First-principles data

Crystal  Space group  System  Theory  Result  experimental value
NbAlB$_{4}$  Pmmm, No. 47  -  DFT-PBE  density 5.093 g/cm³; mean distance to the nearest neighbour 1.962 Å; lattice constant a 3.044 Å; lattice constant b 3.306 Å; lattice constant c 5.285 Å; mean distance from the Nb site to its 12 nearest neighbours 2.425 Å  -
α-calcium  -  -3% uniaxial strain along [001]  DFT-PBE  density 1.582 g/cm³; mean distance to the nearest neighbour 3.877 Å; shortest distance from Ca to its first shell of neighbours 3.877 Å; longest distance from Ca to its first shell of neighbours 3.962 Å; mean transverse strain 1.352 %  unstrained Ca (α, Fm-3m): density 1.55 g/cm³ (300 K)
ThCr2Si2-type SrPd$_{2}$Sb$_{2}$  -  -  DFT-r2SCAN  density 7.587 g/cm³; mean distance to the nearest neighbour 2.850 Å; lattice constant a 4.649 Å; lattice constant c 11.02 Å; mean distance from the Sb site to its 5 nearest neighbours 2.712 Å  a = 4.588, c = 10.737 Å (high-temperature form, ThCr2Si2 type)
ReO3-type tungsten trioxide  -  -1% biaxial strain in the (001) plane  DFT-PBE  density 6.959 g/cm³; mean distance to the nearest neighbour 1.903 Å; shortest distance from W to its first shell of neighbours 1.898 Å; longest distance from W to its first shell of neighbours 1.920 Å; strain normal to the (001) plane 0.142 %  unstrained WO3 (P21/c): density 7.27 g/cm³ (X-ray density)
InGaAs2  Aem2  -  DFT-r2SCAN  density 5.450 g/cm³; mean distance to the nearest neighbour 2.500 Å; lattice constant a 8.348 Å; lattice constant b 8.325 Å; lattice constant c 11.73 Å  -
GeS (germanium monosulfide)  R3m, No. 160  -  DFT-PBE  density 4.129 g/cm³; mean distance to the nearest neighbour 2.553 Å; lattice constant a 3.810 Å; mean distance from the S site to its 3 nearest neighbours 2.553 Å  GeS (amorphous): density 3.31 g/cm³ (red-brown form, specific gravity)
rutile magnesium fluoride  P4$_{2}$/mnm, No. 136  -  DFT-PBEsol  density 3.166 g/cm³; mean distance to the nearest neighbour 1.984 Å; lattice constant a 4.625 Å; lattice constant c 3.055 Å; mean distance from the Mg site to its 6 nearest neighbours 1.993 Å  density 3.17 g/cm³ (sellaite), a = 4.621, c = 3.05 Å (sellaite, rutile type, 291 K, X-ray diffraction)
ZrWGe$_{2}$Si$_{2}$  Amm2, No. 38  -  DFT-r2SCAN  density 8.429 g/cm³; mean distance to the nearest neighbour 2.733 Å; lattice constant a 4.729 Å; lattice constant b 4.743 Å; lattice constant c 8.371 Å; mean distance from the Zr site to its 10 nearest neighbours 2.757 Å  -